Simulation summary

Crystal, Space group, System, Theory, Result
W3Ge2Si4, Cm, "biaxially strained by +2.25% in the (100) plane, cell otherwise fixed", PET-OMat-S (machine-learned potential), E(ε) − E(0) 21.32 meV per atom; mean in-plane stress σ∥ (positive = tensile) 10.05 GPa
Al3InPAs3, Pm, under uniaxial strain of -1.6% in the [001] direction, PET-OMat-S (machine-learned potential), E(ε) − E(0) 1.800 meV per atom; uniaxial tensile stress (negative in compression) -1.503 GPa
Rb3NaH4, Pmmm, under uniaxial strain of +0.5% in the [010] direction, PBE, E(ε) − E(0) -0.062 meV per atom; uniaxial tensile stress (negative in compression) 0.125 GPa
24R-ZnS, R3m, -1% uniaxial strain along [0001], Stillinger-Weber (force field), E(ε) − E(0) 0.414 meV per atom; uniaxial tensile stress (negative in compression) -0.711 GPa
YLa, P-6m2, +1.2% equibiaxial strain in (0001), PET-OMAD-S (machine-learned potential), E(ε) − E(0) 1.371 meV per atom; mean in-plane stress σ∥ (positive = tensile) 0.563 GPa
CoFeMn2, Pmm2, under uniaxial strain of -1% in the [001] direction, MEAM (force field), E(ε) − E(0) 0.529 meV per atom; uniaxial tensile stress (negative in compression) -1.426 GPa
ZnMgTe2, P-4m2, +2% equibiaxial strain in (001), PET-MAD-S 1.6 (machine-learned potential), E(ε) − E(0) 3.531 meV per atom; mean in-plane stress σ∥ (positive = tensile) 0.873 GPa
SnGeO4, Cmmm, "uniaxially strained by +4.5% along [100], zero transverse strain", PBEsol, E(ε) − E(0) 25.53 meV per atom; uniaxial tensile stress (negative in compression) 16.27 GPa